First-principles data

antipolar orthorhombic Pbca ZrO2 with a cerium cation fraction of 6.25%, epitaxially strained to the (001) plane of the polar phase at +2% biaxial strain, in its own lowest-energy orientation, single Zr30Ce2O64 SQS by r²SCAN+rVV10 (remark: not checked against measurements) => smallest of the three pseudocubic lattice parameters 4.978 Å, intermediate edge length of the pseudocubic cell 5.189 Å, largest pseudocubic lattice parameter 5.394 Å
polar Pca2₁ Hf0.5Zr0.5O2 containing Ba on 3.12% of cation sites together with compensating O-site vacancies on 1.56% of O sites, epitaxially strained to the (111) plane of the polar phase at -2% biaxial strain, in its own lowest-energy orientation, single Zr16Hf15BaO63 SQS by r²SCAN+rVV10 (remark: not checked against measurements) => smallest of the three pseudocubic lattice parameters 5.007 Å, intermediate edge length of the pseudocubic cell 5.051 Å, largest pseudocubic lattice parameter 5.225 Å
antipolar orthorhombic (Pbca) ZrO2 with Al on 6.25% of the cation sites and Cl on 3.12% of the anion sites, stress-free, one quasi-random Zr30Al2O62Cl2 cell by r²SCAN+rVV10 (remark: not checked against measurements) => smallest of the three pseudocubic lattice parameters 5.025 Å, intermediate edge length of the pseudocubic cell 5.099 Å, largest pseudocubic lattice parameter 5.285 Å
HfO2 with the monoclinic P21/c structure and dual cation substitution by La (6.25%) and P (6.25%), fully relaxed, single Hf28La2P2O64 SQS by HSE (remark: not checked against measurements) => smallest of the three pseudocubic lattice parameters 5.172 Å, intermediate edge length of the pseudocubic cell 5.222 Å, largest pseudocubic lattice parameter 5.382 Å